First-principles data

| crystal | space group | case | functional | Mg self-force constant along the softest principal axis [eV/Å²] | on-site force constant of Mg along the intermediate principal axis [eV/Å²] | on-site spring constant k_max of magnesium in the direction of greatest stiffness [eV/Å²] |
|---|---|---|---|---|---|---|
| rhombohedral ZnInGaO4 | R3m | Mg dopant on a Ga site, ordered approximant, net defect charge -1 e | r²SCAN | 11.7 | 13.9 | 13.9 |